antifluorite dimagnesium plumbide; optB88-vdW; bulk modulus: 36 GPa [measured: bulk modulus = 38.6 GPa (Voigt average from measured stiffnesses)]
Eu3Fe5O12 in Ia-3d; PBE0; computed band gap Eg: 3.6 eV